According to rev-vdW-DF2, the band of the bend of OH bonded to Si (the higher in wavenumber of 2 such; one mode per cell) at the reacting site after the step O-SiH2I* + H2O → O-SiH2(OH)* + HI (earlier: SiH2I2 binds at O-H and loses I as HI) on α-cristobalite SiO2(101) slab bearing 4.9 single silanols (≡Si-OH) per square nanometer of surface (1.6 nm² cell) (remark: not checked against measurements; the product may have lower forms) has an infrared intensity per cell for polarization perpendicular to the surface of 1.9 km/mol.